1. CuNiF4 (P-421m): r²SCAN energy of formation -2.03 eV/atom
2. B8 barium monoxide: HSEsol calculated least direct gap 3.78 eV, density 6.26 g/cm³, energy above competing phases 120 meV/atom; vs expt.: BaO (Fm-3m): density 5.992 g/cm³; BaO (NaCl type, Fm-3m): smallest direct gap 3.98 eV (single crystal, 2 K, direct gap at X point)
3. CsYZnTe3 (Cmcm): r2SCAN+rVV10 density 5.21 g/cm³, energy above competing phases -20 meV/atom, cohesive energy 3.70 eV/atom; vs expt.: density 5.229 g/cm³ (orthorhombic, 153 K, X-ray density)
4. AlVO4 (I-4): r²SCAN energy of formation -2.83 eV/atom
5. HP₂OF₅ (P2₁/m): r2SCAN+rVV10 net moment 0.00 μB/atom
6. NaTl3Se4 (P4/mcc): HSE06 calculated least direct gap 1.71 eV
7. chromium monosulfide (Cmcm): r2SCAN+rVV10 density 4.09 g/cm³, cohesive energy 4.24 eV/atom, states at Fermi level 0.096 per eV per atom; vs expt.: CrS (phase not stated): density 4.09 g/cm³, cohesive energy 824 kJ/mol (heats of formation)
8. CaCoSi2O6 (C2/c): PBE+U density 3.61 g/cm³
9. ZnPb₂TeO₆ (R3): r2SCANh net moment 0.00 μB/atom
10. FeMnCsSe₃ (C222₁): r²SCAN density 4.44 g/cm³, energy above competing phases 11 meV/atom, cohesive energy 3.66 eV/atom
11. SbI₃Br₂Cl₆ (P1̄): optB86b-vdW density 3.71 g/cm³, energy above competing phases 16 meV/atom
12. RbTl2Cr3Se6 (C2/m): r²SCAN calculated band gap 0.33 eV
13. Y₃PS₃ (Pm3̄m): HSE06 calculated band gap 1.02 eV
14. La₂GeI₂ (Pmc2₁): r2SCAN+rVV10 density 5.74 g/cm³, energy above competing phases 165 meV/atom, cohesive energy 4.41 eV/atom, states at Fermi level 0.06 per eV per atom
15. Na2CoSe2 (Ibam): r2SCAN+rVV10 density 3.89 g/cm³, energy above competing phases -5 meV/atom, cohesive energy 3.42 eV/atom
16. Nb₂S₂F (I4/mmm): PBE calculated band gap 0.00 eV